Calculated properties

amorphous-phase GeO2, reaction Ge-O + H2O → Ge-OH + H-O of one molecule with one Ge-O bond, at one 1.77 Å bond picked for a low transition state and for a low product, with the attacked Ge bonded to 4 O, and the leaving O to 2 Ge at an angle of 114° to the bond, in the product by r2SCAN+rVV10 (remark: a learned potential made the glass) -> QTAIM charge of the attacked Ge center 2.50 e, Bader charge on the leaving O atom -1.23 e, net Bader charge on the reacting molecule's O -1.25 e, Bader charge on the transferred H atom 0.65 e
amorphous-phase GeS2, reaction Ge-S + HF → Ge-F + H-S of one molecule with one Ge-S bond, encounter complex before reaction at one typical 2.27 Å bond, first shell of attacked Ge: 4 S, of departing S: 2 Ge, angle at S 82° by r2SCAN+rVV10 (remark: a learned potential made the glass) -> QTAIM charge of the attacked Ge center 1.37 e, Bader charge on the leaving S atom -0.77 e, net Bader charge on the reacting molecule's F -0.79 e, Bader charge on the transferred H atom 0.71 e